Calculated properties

zinc-blende indium(III) arsenide, Re substitutional on In
functional: HSE06
remark: a charge may not be stable; this method missed its lab check
highest stable charge: 2 e

ordered In0.125Al0.875N in Cm, No. 8, As interstitial, atomically ordered alloy
functional: DD-RSH-CAM
remark: a lower state may be missing; the guest may have taken a host atom's site; this method missed its lab check
highest stable charge: 5 e

ferroelectric orthorhombic hafnia, Nb substitutional on Hf
functional: HSE06
remark: a further charge may be stable; this method missed its lab check
highest stable charge: 1 e

free-standing MoSi2N4 monolayer with N at the Si site
functional: HSE06
highest stable charge: 0.00 e
lowest stable charge: -1 e

LiNbO3-type lithium tantalate, P substitutional on O
functional: DD-RSH-CAM
remark: a further charge may be stable; this method missed its lab check
highest stable charge: 7 e
lowest stable charge: -1 e

diamond-cubic germanium in Fd-3m, No. 227, Ag interstitial
functional: DD-RSH-CAM
remark: a lower state may be missing; this method missed its lab check
highest stable charge: 1 e
lowest stable charge: 0.00 e

alpha-aluminum oxide, La substitutional on Al
functional: HSE06
highest stable charge: 2 e
lowest stable charge: 0.00 e

4H-SiC in P63mc, Pt on Si's site, on the 2b site with 4 C neighbours at a mean 1.89 Å
functional: r²SCAN with HSE06 band edges
highest stable charge: 2 e
lowest stable charge: -2 e

bixbyite In2O3 in Ia-3, Hf on In's site, on the 24d site with 6 O neighbours at a mean 2.19 Å
functional: HSE06
remark: a further charge may be stable; this method missed its lab check
highest stable charge: 1 e
lowest stable charge: 0.00 e

wurtzite zinc(II) oxide, Ge substitutional on Zn
functional: HSE06
remark: a further charge may be stable
highest stable charge: 2 e
lowest stable charge: 0.00 e

wurtzite beryllia in P6_3mc, No. 186, Ru interstitial
functional: r²SCAN with HSE06 band edges
remark: a lower state may be missing; a charge may not be stable; a further charge may be stable; the carriers may be the host's own
highest stable charge: 5 e

Si2CN4 in Aea2, As on C's site
functional: r²SCAN with HSE06 band edges
remark: a further charge may be stable; this method missed its lab check
highest stable charge: 0.00 e
lowest stable charge: -1 e